{"formula": "Mg3Cd2BeSe6", "sg": "P3m1", "xc": "DFT-LDA", "volume [Å3/atom]": 24}
{"formula": "Sn3Ge3SeS3Te2", "sg": "P1", "case": "ordered P1 structure with 50% unlike-atom pairs", "xc": "GGA-PBEsol", "calculated band gap E_g [eV]": 0.0}
{"formula": "ordered Cd0.75Zn0.25Se", "sg": "P-43m", "xc": "GW (G0W0 from HSE06)", "calculated band gap E_g [eV]": 2.0}
{"formula": "BaSr2Zn3O6", "sg": "C2", "xc": "HSE", "calculated band gap E_g [eV]": 3.8}